Computed values

Task: estimate the ωB97M-V//r²SCAN+rVV10 result for the reaction Si2H6 → SiH2(SiH3)* + H* (opening one of the surface's Si-Ge bonds) on chlorine-passivated Si₀.₅Ge₀.₅(100)-(2×1) surface with a single Cl on every dimer atom (1.22 nm² periodic slab model) (remark: r2SCAN+rVV10 missed its lab check on barriers; a lower path may exist; a lower, reacted state exists; one random arrangement of the alloy).
Answer: activation barrier from the adsorbed state 1.93 eV

Task: estimate the ωB97M-V//r²SCAN+rVV10 result for the reaction Hf(OiPr)4 → Hf(OiPr)3* + OiPr* (Hf(OiPr)4 = tetraisopropoxohafnium) on a-Ta₂O₅ (4.7 OH/nm²) (1.27 nm² periodic slab model) (remark: r2SCAN+rVV10 missed its lab check on barriers; crowded by its periodic images; one patch of a glass that a learned potential made; the adsorbed molecule has a nearly broken bond; the saddle may be that of another motion; the slab has a lower form).
Answer: activation barrier from the adsorbed state 1.18 eV